We ran PET-MAD-S 1.6 (machine-learned potential) on the (101) surface of W3B2 (P4/mbm) (7.0 Å film) and found that its surface energy is 3.51 J/m^2. We ran PET-OMat-S (machine-learned potential) on the V3B2(100) surface (No. 127) (film thickness 11.4 Å) and found that its surface energy is 3.76 J/m^2. When the IrB3(11-20) surface (No. 187) (film thickness 7.3 Å) is calculated with DFT (LDA) (remark: doubtful: it includes the strain energy of another functional's geometry), the surface energy is 2.39 J/m^2. When the Ca2RuSi2(010) surface (No. 12) (film thickness 6.4 Å) is calculated with PET-MAD-S 1.6 (machine-learned potential), the surface energy is 1.33 J/m^2. When the MgB4(001) surface (No. 62) (film thickness 11.1 Å) is calculated with TPSS (remark: doubtful: it includes the strain energy of another functional's geometry), the surface energy is 2.28 J/m^2. We ran DFT-r2SCAN on the Nb3Ir4Zn(110) surface (No. 123) (film thickness 10.1 Å) and found that its surface energy is 2.66 J/m^2. We ran SevenNet-0 (machine-learned potential) on the InAl2NP2(100) surface (No. 44) (film thickness 9.4 Å) and found that its surface energy is 0.69 J/m^2. When the PdPS(001) surface (No. 198) (film thickness 14.5 Å) is calculated with DFT (LDA) (remark: doubtful: it includes the strain energy of another functional's geometry), the surface energy is 0.66 J/m^2.